Rb3Bi2Cl9 (P321); r²SCAN+rVV10 shifted to the HSE06 gap; onset of direct absorption at 1 per μm: 3.97 eV; calculated onset above band gap: 0.03 eV; onset of direct absorption at 10 per μm: 4.24 eV; direct absorption at 589 nm: 0.00 per μm; efficiency of an ideal solar cell 0.5 μm thick by direct absorption: 0.0 %
Cs2F3MnO4S (P21/c); r²SCAN+U shifted to the HSE06 gap; onset of direct absorption at 1 per μm: 3.77 eV; calculated onset above band gap: 0.12 eV; onset of direct absorption at 10 per μm: 4.51 eV; direct absorption at 589 nm: 0.00 per μm; efficiency of an ideal solar cell 0.5 μm thick by direct absorption: 0.1 %
Cl3InTl2 (Cmcm); r²SCAN+rVV10 shifted to the HSE06 gap; onset of direct absorption at 1 per μm: 2.97 eV; calculated onset above band gap: 0.01 eV; onset of direct absorption at 10 per μm: 3.17 eV; direct absorption at 589 nm: 0.00 per μm; efficiency of an ideal solar cell 0.5 μm thick by direct absorption: 4.9 %
BrCa2ClF2 (P4mm); r²SCAN+rVV10 shifted to the HSE06 gap; onset of direct absorption at 1 per μm: 6.95 eV; calculated onset above band gap: 0.17 eV; onset of direct absorption at 10 per μm: 7.63 eV; direct absorption at 589 nm: 0.00 per μm; efficiency of an ideal solar cell 0.5 μm thick by direct absorption: 0.0 %
BaBiO6Pu (P-31c); r²SCAN shifted to the HSE06 gap; onset of direct absorption at 1 per μm: 2.89 eV; calculated onset above band gap: 0.00 eV; onset of direct absorption at 10 per μm: 2.98 eV; direct absorption at 589 nm: 0.00 per μm; efficiency of an ideal solar cell 0.5 μm thick by direct absorption: 5.9 %
C10H15ClCuN2O2S (P-1); r²SCAN+rVV10 shifted to the HSE06 gap; onset of direct absorption at 1 per μm: 3.25 eV; calculated onset above band gap: 0.04 eV; onset of direct absorption at 10 per μm: 4.50 eV; direct absorption at 589 nm: 0.00 per μm; efficiency of an ideal solar cell 0.5 μm thick by direct absorption: 0.3 %
RbNaY2F8 (Pmmm); r²SCAN shifted to the HSE06 gap; onset of direct absorption at 1 per μm: 9.14 eV; calculated onset above band gap: 0.53 eV; onset of direct absorption at 10 per μm: 9.79 eV; direct absorption at 589 nm: 0.00 per μm; efficiency of an ideal solar cell 0.5 μm thick by direct absorption: 0.0 %
Cl12Mg5Mn (C2/m); r²SCAN+U+rVV10 shifted to the HSE06 gap; onset of direct absorption at 1 per μm: 6.41 eV; calculated onset above band gap: 0.83 eV; onset of direct absorption at 10 per μm: 7.28 eV; direct absorption at 589 nm: 0.00 per μm; efficiency of an ideal solar cell 0.5 μm thick by direct absorption: 0.0 %
BrClEu2F2 (P4mm); r²SCAN shifted to the HSE06 gap; onset of direct absorption at 1 per μm: 3.36 eV; calculated onset above band gap: 0.16 eV; onset of direct absorption at 10 per μm: 4.41 eV; direct absorption at 589 nm: 0.00 per μm; efficiency of an ideal solar cell 0.5 μm thick by direct absorption: 1.8 %
Sr2GeO4 (Pna21); r²SCAN shifted to the HSE06 gap; onset of direct absorption at 1 per μm: 5.64 eV; calculated onset above band gap: 0.17 eV; onset of direct absorption at 10 per μm: 6.47 eV; direct absorption at 589 nm: 0.00 per μm; efficiency of an ideal solar cell 0.5 μm thick by direct absorption: 0.0 %
C16H17ClO4 (P-1); r²SCAN+rVV10 shifted to the HSE06 gap; onset of direct absorption at 1 per μm: 4.50 eV; calculated onset above band gap: 0.00 eV; onset of direct absorption at 10 per μm: 4.59 eV; direct absorption at 589 nm: 0.00 per μm; efficiency of an ideal solar cell 0.5 μm thick by direct absorption: 0.0 %
GeK2S2Se (P-1); r²SCAN+rVV10 shifted to the HSE06 gap; onset of direct absorption at 1 per μm: 3.50 eV; calculated onset above band gap: 0.24 eV; onset of direct absorption at 10 per μm: 4.11 eV; direct absorption at 589 nm: 0.00 per μm; efficiency of an ideal solar cell 0.5 μm thick by direct absorption: 1.6 %
O6PaScV (C2); r²SCAN shifted to the HSE06 gap; onset of direct absorption at 1 per μm: 2.84 eV; calculated onset above band gap: 0.02 eV; onset of direct absorption at 10 per μm: 2.99 eV; direct absorption at 589 nm: 0.00 per μm; efficiency of an ideal solar cell 0.5 μm thick by direct absorption: 4.6 %
Cl6Rb2TlY (P21/c); r²SCAN+rVV10 shifted to the HSE06 gap; onset of direct absorption at 1 per μm: 5.38 eV; calculated onset above band gap: 0.10 eV; onset of direct absorption at 10 per μm: 5.51 eV; direct absorption at 589 nm: 0.00 per μm; efficiency of an ideal solar cell 0.5 μm thick by direct absorption: 0.0 %
C12H16Br2N2Na2O7S2 (C2); r²SCAN+rVV10 shifted to the HSE06 gap; onset of direct absorption at 1 per μm: 4.61 eV; calculated onset above band gap: 0.06 eV; onset of direct absorption at 10 per μm: 5.51 eV; direct absorption at 589 nm: 0.00 per μm; efficiency of an ideal solar cell 0.5 μm thick by direct absorption: 0.0 %
cobalt(II) hexafluoroantimonate (P-1); r²SCAN+U+rVV10 shifted to the HSE06 gap; onset of direct absorption at 1 per μm: 5.71 eV; calculated onset above band gap: 1.10 eV; onset of direct absorption at 10 per μm: 6.70 eV; direct absorption at 589 nm: 0.00 per μm; efficiency of an ideal solar cell 0.5 μm thick by direct absorption: 0.0 %
ScCl3·6H2O (P21/c); r²SCAN+rVV10 shifted to the HSE06 gap; onset of direct absorption at 1 per μm: 6.22 eV; calculated onset above band gap: 0.01 eV; onset of direct absorption at 10 per μm: 6.25 eV; direct absorption at 589 nm: 0.00 per μm; efficiency of an ideal solar cell 0.5 μm thick by direct absorption: 0.0 %
K5Zr2F13 (C2/m); r²SCAN shifted to the HSE06 gap; onset of direct absorption at 1 per μm: 8.88 eV; calculated onset above band gap: 0.24 eV; onset of direct absorption at 10 per μm: 9.38 eV; direct absorption at 589 nm: 0.00 per μm; efficiency of an ideal solar cell 0.5 μm thick by direct absorption: 0.0 %
NiO8P2Pb2 (P21/c); r²SCAN+U shifted to the HSE06 gap; onset of direct absorption at 1 per μm: 5.16 eV; calculated onset above band gap: 0.09 eV; onset of direct absorption at 10 per μm: 5.60 eV; direct absorption at 589 nm: 0.00 per μm; efficiency of an ideal solar cell 0.5 μm thick by direct absorption: 0.0 %
BaPbBe2F8 (C2/m); r²SCAN shifted to the HSE06 gap with spin–orbit coupling; onset of direct absorption at 1 per μm: 6.44 eV; calculated onset above band gap: 0.00 eV; onset of direct absorption at 10 per μm: 6.44 eV; direct absorption at 589 nm: 0.00 per μm; efficiency of an ideal solar cell 0.5 μm thick by direct absorption: 0.0 %
Sr2H2S (P-3m1); r²SCAN shifted to the HSE06 gap; onset of direct absorption at 1 per μm: 4.10 eV; calculated onset above band gap: 1.25 eV; onset of direct absorption at 10 per μm: 4.24 eV; direct absorption at 589 nm: 0.00 per μm; efficiency of an ideal solar cell 0.5 μm thick by direct absorption: 0.0 %
bodieite (Bi2O10STe2); r²SCAN shifted to the HSE06 gap; onset of direct absorption at 1 per μm: 5.05 eV; calculated onset above band gap: 0.11 eV; onset of direct absorption at 10 per μm: 5.18 eV; direct absorption at 589 nm: 0.00 per μm; efficiency of an ideal solar cell 0.5 μm thick by direct absorption: 0.0 %
CoBr2·2H2O (C2/m); r²SCAN+U+rVV10 shifted to the HSE06 gap; onset of direct absorption at 1 per μm: 4.63 eV; calculated onset above band gap: 0.67 eV; onset of direct absorption at 10 per μm: 5.06 eV; direct absorption at 589 nm: 0.00 per μm; efficiency of an ideal solar cell 0.5 μm thick by direct absorption: 0.0 %
TlSrIO6 (P-31c); r²SCAN shifted to the HSE06 gap; onset of direct absorption at 1 per μm: 4.01 eV; calculated onset above band gap: 0.74 eV; onset of direct absorption at 10 per μm: 4.67 eV; direct absorption at 589 nm: 0.00 per μm; efficiency of an ideal solar cell 0.5 μm thick by direct absorption: 0.5 %
NaZnPOS3 (P1); r²SCAN shifted to the HSE06 gap; onset of direct absorption at 1 per μm: 4.71 eV; calculated onset above band gap: 0.30 eV; onset of direct absorption at 10 per μm: 5.18 eV; direct absorption at 589 nm: 0.00 per μm; efficiency of an ideal solar cell 0.5 μm thick by direct absorption: 0.0 %
nickel hydrazinium sulfate (P-1); r²SCAN+U+rVV10 shifted to the HSE06 gap; onset of direct absorption at 1 per μm: 5.84 eV; calculated onset above band gap: 0.30 eV; onset of direct absorption at 10 per μm: 6.41 eV; direct absorption at 589 nm: 0.00 per μm; efficiency of an ideal solar cell 0.5 μm thick by direct absorption: 0.0 %
C14H21BrO3 (P21); r²SCAN+rVV10 shifted to the HSE06 gap; onset of direct absorption at 1 per μm: 6.02 eV; calculated onset above band gap: 0.28 eV; onset of direct absorption at 10 per μm: 7.18 eV; direct absorption at 589 nm: 0.00 per μm; efficiency of an ideal solar cell 0.5 μm thick by direct absorption: 0.0 %
C15H15NO3S (P-1); r²SCAN+rVV10 shifted to the HSE06 gap; onset of direct absorption at 1 per μm: 4.79 eV; calculated onset above band gap: 0.01 eV; onset of direct absorption at 10 per μm: 4.95 eV; direct absorption at 589 nm: 0.00 per μm; efficiency of an ideal solar cell 0.5 μm thick by direct absorption: 0.0 %
K2BeGeSe4 (I-4); r²SCAN+rVV10 shifted to the HSE06 gap; onset of direct absorption at 1 per μm: 3.15 eV; calculated onset above band gap: 0.29 eV; onset of direct absorption at 10 per μm: 3.39 eV; direct absorption at 589 nm: 0.00 per μm; efficiency of an ideal solar cell 0.5 μm thick by direct absorption: 3.0 %
gallium phosphite (P63/m); r²SCAN shifted to the HSE06 gap; onset of direct absorption at 1 per μm: 7.84 eV; calculated onset above band gap: 0.31 eV; onset of direct absorption at 10 per μm: 8.11 eV; direct absorption at 589 nm: 0.00 per μm; efficiency of an ideal solar cell 0.5 μm thick by direct absorption: 0.0 %
ordered Cs1.5Rb0.5CdH4 (P-3m1); r²SCAN shifted to the HSE06 gap; onset of direct absorption at 1 per μm: 4.77 eV; calculated onset above band gap: 0.26 eV; onset of direct absorption at 10 per μm: 4.94 eV; direct absorption at 589 nm: 0.00 per μm; efficiency of an ideal solar cell 0.5 μm thick by direct absorption: 0.0 %
F8Na2NiPb (Cmmm); r²SCAN+U shifted to the HSE06 gap; onset of direct absorption at 1 per μm: 3.16 eV; calculated onset above band gap: 0.43 eV; onset of direct absorption at 10 per μm: 5.95 eV; direct absorption at 589 nm: 0.00 per μm; efficiency of an ideal solar cell 0.5 μm thick by direct absorption: 3.1 %